Computed values

Crystal & Functional & Remark & Activation barrier from the adsorbed reactant [eV] & Energy of the transition state relative to the gas-phase reactant [eV] \\
\hline
the reaction Rh(CH2CHCH2)(CO)2* → Rh(CH2CHCH)(CO)2* + H* on Rh(100) & rev-vdW-DF2 & this method missed its lab check; it probably has a faster way to split & 0.33 & -3.40 \\